Q: What does r2SCAN+rVV10 give for a substrate-free HfO₂ film 6 cation layers thick, cut parallel to the (100) plane of the non-polar Pbcn crystal (indexed on a 4.9 × 5.7 × 5.2 Å cell, at -3% biaxial strain, bare) (remark: not checked against measurements; the film left that phase as it relaxed, and what it became depends on the search)?
A: The mean bond length in cation layer 1 (counted from the surface, mean of both faces) is 2.075 Å, the mean bond length in cation layer 2 (counted from the surface, mean of both faces) is 2.122 Å and the mean bond length in cation layer 3 (counted from the surface, mean of both faces) is 2.128 Å.

Task: estimate the r2SCAN+rVV10 result for an isolated slab with 8 metal-atom layers built from bulk P42/nmc ZrO₂ in the (112) orientation (indexed on a 3.6 × 3.6 × 5.2 Å cell, with 1 × (3 O replaced by 2 N) on each face per 37 Å² cell) (remark: not checked against measurements; it may have no barrier to the lower form; only metastable).
Answer: mean bond length in cation layer 1 (counted from the face with the higher vacuum level) 2.074 Å, mean bond length in cation layer 2 (counted from the face with the higher vacuum level) 2.163 Å, mean bond length in cation layer 3 (counted from the face with the higher vacuum level) 2.185 Å, mean bond length in cation layer 4 (counted from the face with the higher vacuum level) 2.131 Å, mean bond length in cation layer 5 (counted from the face with the higher vacuum level) 2.160 Å and mean bond length in cation layer 6 (counted from the face with the higher vacuum level) 2.145 Å

Task: estimate the r2SCAN+rVV10 result for a free-standing (-101) film of 8 cation layers cut from monoclinic (P21/c) Hf0.5Zr0.5O2 (Hf and Zr in alternate planes, with 1 × (O replaced by 2 Cl) on each face per 35 Å² cell) (remark: not checked against measurements).
Answer: mean bond length in cation layer 1 (counted from the surface, mean of both faces) 2.186 Å, mean bond length in cation layer 2 (counted from the surface, mean of both faces) 2.134 Å, mean bond length in cation layer 3 (counted from the surface, mean of both faces) 2.135 Å and mean bond length in cation layer 4 (counted from the surface, mean of both faces) 2.134 Å